Calculated properties

Compound; Space group; Case; Theory; Result
CuAu₂TaTe₄; #111; temperature: 300; DFT-r2SCAN; lattice thermal conductivity along c at 300 K by the Boltzmann equation in r2SCAN 2.32 W/(m K)
MoNF; P63mc; -; r2SCAN+D4; "density 5.86 g/cm³; energy above competing phases 510 meV/atom; states at Fermi level 0.24 per eV per atom"
AgInGa; #69; -; DFT-r2SCAN; net magnetic moment 0.00 μB/atom
CoMoTe₄; #156; -; r2SCAN+rVV10; "density 7.58 g/cm³; energy above competing phases 37 meV/atom; cohesive energy 3.71 eV/atom; states at Fermi level 0.26 per eV per atom"